DFT-PBEsol run on tantalum tungsten selenide (TaW3Se8) [Pmm2, No. 25], neutral Ta-on-W antisite (Ta(W)) (site 1 of 3), supercell of 24 atoms (remark: doubtful) finished: density of states within about 0.4 eV of the Fermi energy = 0.302 states/eV per atom
DFT-PBEsol run on hafnium niobium oxide (HfNbO4) [P-4m2, No. 115] (remark: doubtful) finished: density of states within about 0.4 eV of the Fermi energy = 0.516 states/eV per atom
MS2 run on cadmium nickel oxide (CdNi2O4) [I4_1/amd, No. 141] finished: density of states within about 0.4 eV of the Fermi energy = 0.285 states/eV per atom, degree of spin polarisation around E_F = 99.87 %, largest single-site spin moment (m_max) = 0.941 μB
DFT-PBE run on intermetallic Mg3Ag4In [R-3m, No. 166], substitutional Au on the Ag site (Au(Ag)) (14-fold site), 1-in-16 replacement finished: density of states within about 0.4 eV of the Fermi energy = 0.255 states/eV per atom
DFT-PBEsol run on intermetallic In2Bi [P-6m2, No. 187], neutral Bi-on-In antisite (Bi(In)) (14-fold site), supercell of 27 atoms finished: density of states within about 0.4 eV of the Fermi energy = 0.470 states/eV per atom
DFT-PBEsol run on hafnium tungsten carbide (HfWC) [P3m1, No. 156], neutral W vacancy defect (Vac(W)), supercell of 27 atoms finished: density of states within about 0.4 eV of the Fermi energy = 0.497 states/eV per atom
DFT-PBE run on hafnium niobium iridium oxide (HfNbIr2O8) [C2/m, No. 12] finished: density of states within about 0.4 eV of the Fermi energy = 0.307 states/eV per atom
r2SCAN+D3(BJ)-ATM+SOC run on SbNbS4 [P-6m2, No. 187], substitutional I on the S site (I(S)) (next to 3 Sb), 1-in-16 replacement finished: density of states within about 0.4 eV of the Fermi energy = 0.510 states/eV per atom
DFT-PBEsol run on intermetallic ScAgSn [P-62m, No. 189] finished: density of states within about 0.4 eV of the Fermi energy = 0.300 states/eV per atom
DFT-PBEsol run on iridium silver silicide (IrAgSi2) [Pmn2_1, No. 31], neutral Ir vacancy defect (Vac(Ir)), supercell of 32 atoms finished: density of states within about 0.4 eV of the Fermi energy = 0.318 states/eV per atom
WC run on titanium iron germanide (TiFe6Ge6) [P6/mmm, No. 191], substitutional Si on the Ge site (Si(Ge)) (site 1 of 3), 5.56% Si-doped finished: density of states within about 0.4 eV of the Fermi energy = 0.843 states/eV per atom, degree of spin polarisation around E_F = -15.58 %, total magnetization of the cell = 35.53 μB, largest single-site spin moment (m_max) = 1.958 μB
DFT-PBEsol run on intermetallic TaMo5 [Cmmm, No. 65] finished: density of states within about 0.4 eV of the Fermi energy = 0.541 states/eV per atom
DFT-PBEsol run on Si2CGe [R3m, No. 160] finished: density of states within about 0.4 eV of the Fermi energy = 0.215 states/eV per atom
optB86b-vdW run on tin carbide (Sn5C3) [P-43m, No. 215] finished: density of states within about 0.4 eV of the Fermi energy = 0.286 states/eV per atom
WC run on zirconium scandium ruthenium phosphide (Zr2ScRu3P3) [Amm2, No. 38] finished: density of states within about 0.4 eV of the Fermi energy = 0.529 states/eV per atom
DFT-PBE run on Nb2Sc2BC [Cm, No. 8] finished: density of states within about 0.4 eV of the Fermi energy = 0.642 states/eV per atom